Computed values

crystal	symmetry	case	theory	remark	surface energy per unit area [J/m^2]	observed
α-LiBi(110)	-	11.8 Å thick film	DFT (PBE)	doubtful: it includes the strain energy of another functional's geometry	0.31	-
Sn$_4$As$_3$(10$\bar{1}$1)	R$\bar{3}$m	7.2 Å thick film	r2SCAN meta-GGA	doubtful: it includes the strain energy of another functional's geometry	0.50	-
cesium hexaiodostannate(IV) double perovskite(111)	-	6.7 Å thick film	PBEsol+D3	doubtful: it includes the strain energy of another functional's geometry	0.18	-
ordered Zn$_{0.5}$Cd$_{0.5}$Te(110)	I$\bar{4}$2d	8.9 Å thick film	DFT (PBEsol)	-	0.30	-
IrSn4	Ccce	(001) surface, 12.6 Å film	r2SCAN+SOC	doubtful: it includes the strain energy of another functional's geometry	0.96	-
TaWMo	P3m1	(11-20) surface, 9.1 Å film	MACE-MPA-0 (machine-learned potential)	-	2.99	-
InAlPAs	R3m	(11-20) surface, 12.2 Å film	PET-OMat-S (machine-learned potential)	-	0.50	-
C11b moly disilicide(001)	-	15.7 Å thick film	DFT (PBEsol)	-	2.63	-
monoclinic indium digermanate(110)	-	5.2 Å thick film	DFT (PBEsol)	-	0.99	-
LiInO2	R-3m	(11-20) surface, 6.4 Å film	DFT-LDA	doubtful: it includes the strain energy of another functional's geometry	1.56	-
MgCd$_2$Zn$_3$O$_6$(10$\bar{1}$0)	P31m	10.2 Å thick film	DFT (PBE)	-	0.72	-
scandium orthoaluminate(001)	C2/m	19.2 Å thick film	DFT (PBEsol)	doubtful: it includes the strain energy of another functional's geometry	1.02	-
ordered Mg$_{0.8}$Zn$_{0.2}$S(100)	C2/m	10.6 Å thick film	DFT (PBE)	-	1.06	-
VMnP(100)	P4/nmm	3.5 Å thick film	DFT (PBE)	-	2.18	-
RuCuAl$_4$(100)	P4/nmm	4.1 Å thick film	PBE+rVV10L	doubtful: it includes the strain energy of another functional's geometry	1.48	-
Al2NP	R3m	(11-20) surface, 3.4 Å film	DFT (PBE)	doubtful: it includes the strain energy of another functional's geometry	0.40	-
RuCS(100)	Pmn2$_1$	4.3 Å thick film	DFT (PBE)	-	0.93	-
TaW$_3$Mo(010)	Fmm2	4.5 Å thick film	EAM (force field)	-	2.36	-
rutile GeO2	P42/mnm	(101) surface, 9.7 Å film	MACE-MPA-0 (machine-learned potential)	-	1.41	-
Au$_2$CuSn$_3$(10$\bar{1}$0)	P$\bar{3}$m1	3.7 Å thick film	DFT (PBEsol)	-	0.67	-
Na3Cl2Br	I4/mmm	(110) surface, 11.4 Å film	r2SCAN+D3(BJ)	doubtful: it includes the strain energy of another functional's geometry	0.27	-
ordered ZnS$_{0.5}$Te$_{0.5}$(11$\bar{2}$0)	R3m	4.1 Å thick film	DFT (PBE)	-	0.15	-
rutile TiO2	P42/mnm	(001) surface, 14.6 Å film	MACE-MPA-0 (machine-learned potential)	-	1.03	TiO2 (rutile, P42/mnm): mean surface energy = 2.2 J/m² (calorimetry)
CuMgS$_2$(100)	C2/m	13.3 Å thick film	RPBE	doubtful: it includes the strain energy of another functional's geometry	0.35	-